Compound  Space group  System  Theory  Result
NpTe (110)  Pm-3m  thickness t = 10.4 Å  PBEsol+SOC  workfunction 3.32 eV
AgNO<sub>3</sub>  P2<sub>1</sub>2<sub>1</sub>2  lead atom occupying a silver lattice site, 1/8 substitution  PBEsol  energy of substitution -0.67 eV